Simulation summary

* grain boundary diffusion of Sn along the Σ5 (210)[001] symmetric tilt grain boundary in fcc Ir: RPBE (remark: the same calculation in r2SCAN missed its lab check) migration barrier of the pair of substitutional Sn and a vacancy on Ir sites (along [001]) 2.43 eV, migration barrier of the pair of substitutional Sn and a vacancy on Ir sites (along [1-20]) 2.69 eV, migration barrier of the Sn interstitial or interstitialcy (along [001]) 1.56 eV, migration barrier of the Sn interstitial or interstitialcy (along [1-20]) 2.18 eV